compound & symmetry & method & remark & result \\
\hline
Mo$_{2}$CuCo$_{5}$ & Amm2 & r²SCAN & doubtful: a missing or small moment may come from starting with too little spin, or none & reflectance at 589 nm 69.22 %; refractive index at 589 nm 4.856; extinction coefficient at 589 nm 5.368 \\
In$_{2}$Ga$_{2}$NAs$_{3}$ & P3m1 & r²SCAN & - & reflectance at 589 nm 30.18 %; refractive index at 589 nm 3.356; extinction coefficient at 589 nm 0.503; refractive index at 193 nm 1.517; extinction coefficient at 193 nm 2.489 \\